Calculated properties

Calculations on β′-molybdic anhydride (P21/c, No. 14) with rev-vdW-DF2 yield a shortest Mo nearest-neighbor distance of 1.744 angstrom.